First-principles data

Calculations on an intermediate of the gas-phase ligand exchange Ru(Me-amd)2(CO)2 + BCl3 → Ru(Me-amd)Cl(CO)2 + BCl2N(C(CH3)(NCH3))(CH3) (singlet, with both the old and the new bonds; Me-amd: N,N'-dimethylacetamidinate) with ωB97X-D3(BJ) yield a distance between the B and N atoms that become bonded in the reaction of 1.51 Å and a MBO of the B–N bond that forms in the reaction of 1.00.